Simulation summary

According to DFT (PBE), Al1 Ga1 N1 P1 [Cm, no. 8] (-1% equibiaxial strain in (010)) has a theoretical smallest direct gap of 0.329 eV.
In the lab, LiBr (Fm-3m) shows a band gap of 7.95 eV (NaCl structure). According to GW (G0W0@PBE), rock-salt LiBr [Fm-3m] has a theoretical smallest direct gap of 7.113 eV.
At the HSE06@PBE level, 3R-MoSSe [R3m] (-3% biaxial strain in the (0001) plane) shows a theoretical smallest direct gap of 2.450 eV.
Experimentally, unstrained CaS (NaCl type, Fm-3m) has a smallest direct gap of 5.34 eV (single crystal, 2 K, direct gap at X point). At the DFT (PBE) level, rock-salt CaS [Fm-3m] (+2.4% biaxial strain in the (111) plane, other dimensions held) shows a theoretical smallest direct gap of 3.185 eV.
According to DFT (PBE), a sheet of Ga6 S1 Se2 Te3 has a theoretical smallest direct gap of 1.507 eV.
At the DFT (PBEsol) level, a sheet of Mo1 S4 W1 shows a theoretical smallest direct gap of 1.699 eV.
In experiments on Al0.5In0.5N (alloy, wurtzite, P63mc), the optical gap is 2.56 eV (film, sputtered on sapphire, degenerate n-type 10^20-10^21 cm-3, Burstein-Moss shifted). At the GW (G0W0@PBE) level, Al1 In1 N2 [P3m1, no. 156] shows a theoretical smallest direct gap of 1.710 eV.
At the WC level, Al1 Ga1 N2 [P4/mmm, no. 123] (+0.8% equibiaxial strain in (001)) shows a theoretical smallest direct gap of 1.895 eV.